Simulation summary

| Crystal | Case | Method | Result |
|---|---|---|---|
| the second intermediate in the aqueous cleavage of the Ga-Sb bond of GaCl2(H2O)-SbH2 (a cluster model of GaSb) by HF | 3 further explicit waters, etchant at 1 mol/L, a path on which the metal first binds the new group; at this point: with the bond whole and a new group other than water on the metal | B3LYP-D4/C-PCM | interatomic distance r(Ga-Sb) for the bond to the departing group 2.642 Å; new Ga–F bond length 1.835 Å; angle between the newly formed bond and the leaving-group bond 107 degrees |
| third activated complex of the reaction in which HBr splits the gallium–antimony bond of GaCl2(H2O)-SbH2 (a cluster mimicking GaSb) in aqueous solution | 3 further explicit waters, etchant at 1 mol/L, its parts already together, a path on which the metal first binds the new group; at this point: Ga-Sb breaks | B3LYP-D4/C-PCM | interatomic distance r(Ga-Sb) for the bond to the departing group 2.963 Å; imaginary frequency (absolute value) 59 cm-1 |
| first transition state in the aqueous oxidation of the Ga-Sb bond of GaCl2(H2O)-SbH2 (a cluster model of GaSb) by H2O2 | 3 further explicit waters, etchant at 1 mol/L, multistep oxidation; at this point: Sb-O forms, O-O breaks and 4 H transfers | B3LYP-D4/C-PCM | interatomic distance r(Ga-Sb) for the bond to the departing group 2.635 Å; imaginary frequency (absolute value) 509 cm-1 |